First-principles data

With PBE, we obtain for orthorhombic Na₂Bi₂S₃Se [Imm2] a formation energy of -0.71 eV atom⁻¹.
With PBE, we obtain for orthorhombic Cs₂AgBi [Cmcm] a formation energy of -0.34 eV atom⁻¹.
Calculations on HfTiN2 [C2/m] with r2SCAN+rVV10 (remark: doubtful: it includes the strain energy of another functional's geometry) yield a formation energy of -2.05 eV atom⁻¹.
Experimentally, AlAs (F-43m) has a formation enthalpy of -27.8 kcal/mol (298 K). With r2SCAN, we obtain for zinc-blende AlAs [F-43m] a formation energy of -0.63 eV atom⁻¹.
Calculations on ZrTiSe2S2 [P3m1] (4 + 4 superlattice) with PBE+D3(BJ) yield a formation energy of -1.36 eV atom⁻¹.
With r2SCAN+D3(BJ), we obtain for a nanosheet of bismuth telluride (Bi₂Te₃) (remark: doubtful: it includes the strain energy of another functional's geometry) a formation energy of -0.21 eV atom⁻¹.
With r2SCAN+rVV10, we obtain for orthorhombic TaWMo [Fmm2] (remark: doubtful: it includes the strain energy of another functional's geometry) a formation energy of -0.06 eV atom⁻¹.
Calculations on monoclinic Pb₄C₂SiGe [Pm] (2 + 2 superlattice) with WC yield a formation energy of 1.09 eV atom⁻¹.
Calculations on tetragonal SrScSi₄ [I-4m2] with SevenNet-l3i5 (machine-learned potential) yield a formation energy of -0.29 eV atom⁻¹.
With AM05, we obtain for tetragonal CsKAl₂F₈ [P-4m2] (1 + 1 superlattice) (remark: doubtful: it includes the strain energy of another functional's geometry) a formation energy of -3.21 eV atom⁻¹.
Calculations on orthorhombic TiMo₂RuCN [Pmm2] (2 + 2 superlattice) with r2SCAN yield a formation energy of -0.39 eV atom⁻¹.
Calculations on orthorhombic ZrNbHfCN₂ [Pmmn] (2 + 2 superlattice) with PBE yield a formation energy of -1.31 eV atom⁻¹.
With PBE, we obtain for orthorhombic InGaAlAs₂Sb [Pmn2₁] (2 + 2 superlattice) a formation energy of -0.24 eV atom⁻¹.
Calculations on orthorhombic ordered PdGe₀.₅Si₀.₅ [Pmc2₁] with r2SCAN (remark: doubtful: it includes the strain energy of another functional's geometry) yield a formation energy of -0.45 eV atom⁻¹.
Calculations on hexagonal NiFe [P-6m2] with PBEsol yield a formation energy of 0.02 eV atom⁻¹.
Calculations on HfZrW2N4 [P-6m2] (1 + 1 superlattice) with revTPSS (remark: doubtful: it includes the strain energy of another functional's geometry) yield a formation energy of -0.96 eV atom⁻¹.
With r2SCAN, we obtain for CaZrIr4 [F-43m] (1 + 1 superlattice) (remark: doubtful: it includes the strain energy of another functional's geometry) a formation energy of -0.64 eV atom⁻¹.
Calculations on hexagonal TaSnS₂ [P6₃/mmc] with RPBE (remark: doubtful: it includes the strain energy of another functional's geometry) yield a formation energy of -0.73 eV atom⁻¹.
With PBEsol, we obtain for tetragonal La₂AlGaO₆ [P4/mmm] (2 + 2 superlattice) a formation energy of -3.07 eV atom⁻¹.
With PBEsol, we obtain for trigonal HfZrTi₂Nb₂N₆ [P3m1] (2 + 2 superlattice) a formation energy of -1.70 eV atom⁻¹.
With PET-OMAD-S (machine-learned potential), we obtain for orthorhombic HgMgSeTe [Pmm2] a formation energy of -0.57 eV atom⁻¹.
With LAK, we obtain for trigonal ordered CdTe₀.₅Se₀.₅ [P3m1] (remark: doubtful: it includes the strain energy of another functional's geometry) a formation energy of -0.67 eV atom⁻¹.
With PET-OMat-S (machine-learned potential), we obtain for tetragonal Mn₂Co₂SbAs [P-4m2] (1 + 1 superlattice) a formation energy of -0.15 eV atom⁻¹.
Experimentally, Cu3Sn (ε) has a formation enthalpy of -31 kJ/mol (298 K). Calculations on hexagonal Cu₃Sn [P6₃/mmc] with PBE yield a formation energy of 0.00 eV atom⁻¹.
Calculations on MnPtTe2 [Pmma] with PBEsol yield a formation energy of -0.08 eV atom⁻¹.
Calculations on trigonal Cs₂PtC₂ [P-3m1] with LDA (remark: doubtful: it includes the strain energy of another functional's geometry) yield a formation energy of -0.03 eV atom⁻¹.
Calculations on rhombohedral In₂GaAlO₆ [R3] with vdW-DF-cx (remark: doubtful: it includes the strain energy of another functional's geometry) yield a formation energy of -2.14 eV atom⁻¹.
With PBEsol, we obtain for MnFeNi [I4mm] (remark: doubtful) a formation energy of 0.01 eV atom⁻¹.
Calculations on trigonal MgSn₂Br₆ [P-31m] with PBEsol+D3(BJ) (remark: doubtful: it includes the strain energy of another functional's geometry) yield a formation energy of -1.26 eV atom⁻¹.
Calculations on Sn2Si2CGe3 [Pmm2] with SCAN yield a formation energy of 0.28 eV atom⁻¹.
Calculations on 3R-MoSSe [R3m] with r2SCAN+rVV10 yield a formation energy of -0.91 eV atom⁻¹.
Calculations on trigonal CdHgZn₂Se₄ [P3m1] (1 + 1 superlattice) with PET-OMat-S (machine-learned potential) yield a formation energy of -0.53 eV atom⁻¹.